Calculated properties

formula & system & functional & remark & isotropic ⁵⁷Fe hyperfine coupling constant A_iso [MHz] & axial component T of the ⁵⁷Fe hyperfine tensor (A∥ = a_iso + 2T) [MHz] \\
\hline
alpha-GaN & lithium-iron pair (LiGa–FeGa), charge -2, spin 5/2, about Cs symmetry, nucleus: Fe with 4 N at 1.88 to 2.02 Å, part of the defect and with the most spin & PBEsol on HSE06 geometries & transition-metal guests' couplings missed their lab check; the orbital term is left out, and may be large & -9.88 & -0.28 \\